{"formula": "3C-SiC", "sg": "F-43m", "case": "Ge on C's site, neutral", "xc": "PBEsol (partly with r2SCAN force constants) + T-matrix", "remark": "not checked against measurements", "phonon frequency at the scattering resonance [THz]": 4.8}